We ran GGA-PBEsol on h-BN-like Zn0.67Mg0.33O with 4.17% Ge and 4.17% compensating vacancies on the cation sublattice, constrained to be planar (relaxed lattice parameters and positions (zero stress), one Zn28Mg16Ge2O48 SQS, no configurational averaging) (remark: not checked against measurements) and found that its unit-cell parameter a is 3.443 angstrom and its c-axis lattice constant is 4.339 angstrom.
When a periodic (101) heterostructure of rutile-structured TiO2 and ZrO2 (layer thicknesses of 3 and 1 cation planes, stress-free P21/c structure, axes labeled as in ideal rutile) is calculated with DFT-LDA (remark: not checked against measurements; the rutile cell can't hold a distortion that may lower it), the cell parameter a is 4.603 angstrom, the cell parameter along the b axis is 4.627 angstrom, the c lattice parameter is 3.001 angstrom, the formula unit volume V_fu is 31.96 Å3 and the largest departure of a unit-cell angle from 90° is 0.2 °.
We ran DFT-LDA on rock-salt Al0.75Sc0.25N with compensating cation and N vacancies on 2.08% and 2.08% of their respective sites (relaxed lattice parameters and positions (zero stress), one Al35Sc12N47 SQS, no configurational averaging) and found that its unit-cell parameter a is 4.142 angstrom.
We ran DFT-LDA on h-BN-like AlN with 6.25% Hf and 2.08% compensating vacancies on the cation sublattice, constrained to be planar (in-plane lattice fixed to that of wurtzite (0001) at +2% biaxial strain, one Al44Hf3N48 special quasirandom structure) (remark: not checked against measurements) and found that its unit-cell parameter a is 3.185 angstrom and its c-axis lattice constant is 4.326 angstrom.
When layered hexagonal (held flat) Al0.75Sc0.25N with C on 4.17% of the anion sites and O on 4.17% of the anion sites (relaxed lattice parameters and positions (zero stress), one Al36Sc12C2N44O2 SQS, no configurational averaging) is calculated with GGA-PBEsol (remark: not checked against measurements), the unit-cell parameter a is 3.392 angstrom and the c-axis lattice constant is 4.288 angstrom.
We ran DFT-LDA on Li-B co-doped h-BN-like ZnO (8.33% Li, 8.33% B of cation sites), constrained to be planar (relaxed lattice parameters and positions (zero stress), one Zn40Li4B4O48 SQS, no configurational averaging) (remark: not checked against measurements) and found that its unit-cell parameter a is 3.319 angstrom and its c-axis lattice constant is 4.417 angstrom.
When Be-Ti co-doped h-BN-like AlN (25% Be, 25% Ti of cation sites), constrained to be planar (relaxed lattice parameters and positions (zero stress), one Al24Be12Ti12N48 SQS, no configurational averaging) is calculated with r²SCAN+rVV10 (remark: not checked against measurements), the unit-cell parameter a is 3.244 angstrom and the c-axis lattice constant is 4.237 angstrom.
When polar orthorhombic (Pca21) ZrO2 with Zn on 3.12% of the cation sites and compensating vacancies on 1.56% of the O sites ((001) film, +2% epitaxial strain, one Zr31ZnO63 SQS supercell) is calculated with r²SCAN+rVV10 (remark: not checked against measurements), the unit-cell parameter a is 5.369 angstrom, the unit-cell edge b is 5.160 angstrom and the c-axis lattice constant is 5.037 angstrom.